{"compound": "Ga₂Ni₂Mg₃", "space_group": "Pbcm, #57", "method": "r2SCAN", "average atomic basin volume of magnesium from Bader analysis [Å^3]": 6.6, "average atomic basin volume of nickel from Bader analysis [Å^3]": 22.3, "average atomic basin volume of gallium from Bader analysis [Å^3]": 24.8}
{"compound": "ZnRhYGe₂", "space_group": "I4̄m2, #119", "method": "r2SCAN", "average atomic basin volume of yttrium from Bader analysis [Å^3]": 15.8, "average atomic basin volume of rhodium from Bader analysis [Å^3]": 20.0, "average atomic basin volume of zinc from Bader analysis [Å^3]": 13.1, "average atomic basin volume of germanium from Bader analysis [Å^3]": 19.4}
{"compound": "Mn₂CdRb₃Cl₉", "space_group": "P3̄m1, #164", "method": "r2SCAN+U+rVV10", "average atomic basin volume of rubidium from Bader analysis [Å^3]": 28.2, "average atomic basin volume of cadmium from Bader analysis [Å^3]": 15.1, "average atomic basin volume of manganese from Bader analysis [Å^3]": 10.9, "average atomic basin volume of chlorine from Bader analysis [Å^3]": 30.2}
{"compound": "InAu₂Lu₂", "space_group": "P4/mbm, #127", "method": "r2SCAN", "average atomic basin volume of lutetium from Bader analysis [Å^3]": 14.9, "average atomic basin volume of gold from Bader analysis [Å^3]": 27.2, "average atomic basin volume of indium from Bader analysis [Å^3]": 26.5}
{"compound": "Ir₅MoTi₄", "space_group": "P4/mmm, #123", "method": "r2SCAN", "average atomic basin volume of titanium from Bader analysis [Å^3]": 8.9, "average atomic basin volume of molybdenum from Bader analysis [Å^3]": 13.2, "average atomic basin volume of iridium from Bader analysis [Å^3]": 19.9}
{"compound": "Cu₆Y₂La", "space_group": "P6/mmm, #191", "method": "r2SCAN", "average atomic basin volume of lanthanum from Bader analysis [Å^3]": 21.5, "average atomic basin volume of yttrium from Bader analysis [Å^3]": 16.1, "average atomic basin volume of copper from Bader analysis [Å^3]": 19.5}
{"compound": "RuLa₂CaBa", "space_group": "P4/mmm, #123", "method": "r2SCAN", "average atomic basin volume of barium from Bader analysis [Å^3]": 43.1, "average atomic basin volume of calcium from Bader analysis [Å^3]": 20.1, "average atomic basin volume of lanthanum from Bader analysis [Å^3]": 38.4, "average atomic basin volume of ruthenium from Bader analysis [Å^3]": 44.2}
{"compound": "ErFe₃(BO₃)₄ (erbium ferroborate)", "space_group": "R32, #155", "method": "r2SCAN+U", "average atomic basin volume of erbium from Bader analysis [Å^3]": 13.2, "average atomic basin volume of iron from Bader analysis [Å^3]": 7.6, "average atomic basin volume of boron from Bader analysis [Å^3]": 1.5, "average atomic basin volume of oxygen from Bader analysis [Å^3]": 13.0}
{"compound": "Sr2YbNbO6", "space_group": "P21/c", "method": "r2SCAN", "average atomic basin volume of strontium from Bader analysis [Å^3]": 16.4, "average atomic basin volume of ytterbium from Bader analysis [Å^3]": 11.8, "average atomic basin volume of niobium from Bader analysis [Å^3]": 8.8, "average atomic basin volume of oxygen from Bader analysis [Å^3]": 14.1}
{"compound": "MnSr₂O₃S", "space_group": "P4/nmm, #129", "method": "r2SCAN", "average atomic basin volume of strontium from Bader analysis [Å^3]": 16.0, "average atomic basin volume of manganese from Bader analysis [Å^3]": 7.4, "average atomic basin volume of oxygen from Bader analysis [Å^3]": 13.1, "average atomic basin volume of sulfur from Bader analysis [Å^3]": 26.2}
{"compound": "MnSr₆N₅", "space_group": "P6₃/mcm, #193", "method": "r2SCAN", "average atomic basin volume of strontium from Bader analysis [Å^3]": 19.8, "average atomic basin volume of manganese from Bader analysis [Å^3]": 20.4, "average atomic basin volume of nitrogen from Bader analysis [Å^3]": 21.6}
{"compound": "Au₂Pd₈Te", "space_group": "Immm, #71", "method": "r2SCAN", "average atomic basin volume of palladium from Bader analysis [Å^3]": 16.3, "average atomic basin volume of gold from Bader analysis [Å^3]": 18.0, "average atomic basin volume of tellurium from Bader analysis [Å^3]": 18.1}